First-principles data

[r2SCAN] La3O2NSe in R3m: max. k_t² = 2.5 %, largest d_33 over all crystal orientations = 14.8 pC/N, maximum longitudinal piezoelectric constant e_33 = 0.92 C m⁻², maximum e31,f = 1.04 C m⁻², maximum longitudinal piezoelectric voltage coefficient = 61.5 mV m/N, largest ratio of the squared effective piezoelectric coefficient e31,f to the absolute permittivity = 4.5 GPa